At the r2SCAN level, a NaTaPd6(001) slab (space group Pmmn) shows a work function φ of 3.65 eV.
According to r2SCAN, a Zr2WOs3(02-21) slab (space group R-3m) has a work function φ of 4.24 eV.
At the r2SCAN+rVV10 level, a LiBC(0001) slab (space group P63/mmc) shows a work function φ of 1.92 eV.
According to r2SCAN, a Ni3Pt2Ga10(01-18) slab (space group R-3m) (without spin polarization) has a work function φ of 4.53 eV.
According to r2SCAN, a WB(211) slab (space group Pnma) has a work function φ of 4.54 eV.
At the LDA level, a Zr5In7Al5Sn3(101) slab (space group F222) shows a work function φ of 4.27 eV.
According to r2SCAN, a SrIr2As2(105) slab (space group I4/mmm) has a work function φ of 3.28 eV.
According to r2SCAN, a Na14Li(310) slab (space group P42/mnm) has a work function φ of 2.79 eV.
At the r2SCAN level, a Ti3C(10-13) slab (space group P-3m1) shows a work function φ of 3.98 eV.
According to r2SCAN, a Li2PtSi3(11-22) slab (space group P63/mmc) has a work function φ of 4.39 eV.
At the r2SCAN level, the (201) surface of B20 CoSi (space group P213) (no spin) shows a work function φ of 4.89 eV. Experiment gives CoSi (P213) a work function of 4.87 eV (polycrystal).
According to r2SCAN, the (01-18) surface of W2NiP4 (space group R-3m) (no spin) has a work function φ of 4.85 eV.
At the r2SCAN level, a Pt6Cu3H(301) slab (space group Pmmn) shows a work function φ of 5.48 eV.
At the r2SCAN level, a Fe3Co5(112) slab (space group Cmmm) shows a work function φ of 4.36 eV.
According to r2SCAN, a VW2CoB3(130) slab (space group Cmcm) (without spin polarization) has a work function φ of 4.86 eV.
According to r2SCAN, the (103) surface of TiW3 (space group Immm) has a work function φ of 3.90 eV.
At the r2SCAN level, a MgTiTa2N4(01-13) slab (space group P-3m1) shows a work function φ of 3.34 eV.
At the r2SCAN level, a Th2Pd6B(111) slab (space group Fm-3m) shows a work function φ of 3.87 eV.
According to r2SCAN, the (211) surface of B2 HfCo (space group Pm-3m) has a work function φ of 3.79 eV.
At the r2SCAN level, an α-ThC2(10-1) slab (space group C2/c) shows a work function φ of 2.25 eV. Experimentally, ThC2 (C2/c) has a work function of 3.5 eV (thermionic).
At the r2SCAN+rVV10 level, a LiPd2Al(112) slab (space group I4/mmm) shows a work function φ of 4.22 eV.
At the r2SCAN level, a Co5Pt4Ge(211) slab (space group P4/m) shows a work function φ of 4.98 eV.
At the r2SCAN level, a CsCl-type NiBe(110) slab shows a work function φ of 5.22 eV.
According to r2SCAN, a Mn2Ga5(210) slab (space group P4/mbm) has a work function φ of 4.40 eV.